Bi3Te4 (R-3m, #166), gap: HSE06, wavelength: 215, period: 100, width: 30, height: 150 by Meep, on r2SCAN => polarization contrast ratio of the wire grid at a wavelength of 215 nm 4.1 dB, wire-grid pass-axis transmission (215 nm) 20 %